Computed values

We ran r2SCAN on HSE06 geometries on a B_Al-S_N pair in wurtzite AlN (charge 0, spin 1/2, about Cs symmetry, nucleus: N with 1 B at 1.60 Å and 3 Al at 1.90 to 1.93 Å, 1.6 Å from the atom with the most spin, mean of 2 alike) (remark: this charge is never the stable one) and found that its ¹⁴N nuclear quadrupole coupling constant is 1.60 MHz and its Voronoi spin population of the atom is 0.040 electrons.

We ran r2SCAN on HSE06 geometries on Pd_Ga in hexagonal GaN (charge +1, spin 1, about C3v symmetry, nucleus: N with 4 Ga at 1.93 to 1.95 Å, 4.92 Å from the atom with the most spin, mean of 6 alike) and found that its ¹⁴N nuclear quadrupole coupling constant is 0.11 MHz and its Voronoi spin population of the atom is 0.024 electrons.